compound, method, E − E_start [eV]
"Al2O3: α-Al2O3 with 1 Hf and 1 Mg added, and 3 Al removed, in charge state −1, structure f4b146", PBEsol, 0.18
"Si: silicon with 1 B and 3 N added, and 3 Si removed, structure acd7cf", PBEsol, -0.63
"SiO2: α-quartz with 1 C, 1 Na and 1 O added, in charge state +1, structure 92a6f6", PBEsol, 0.37
"In2O3: In2O3 with 2 Ga, 1 O and 1 Si added, and 3 In removed, in charge state −1, structure 8ea3e4", PBEsol, -0.16